Computed values

* AsH3 adsorbed at the bare (100) face of cubic TaN, distorted, molecular adsorption, coverage 0.65 nm⁻²: vdW-DF2 (remark: the thin slab distorts; the surface is metastable, as it has a lower form; at best metastable, as a reacted form is lower in r2SCAN+rVV10) shortest bond length between an As atom of the adsorbate and an Ta atom of the surface 2.87 Å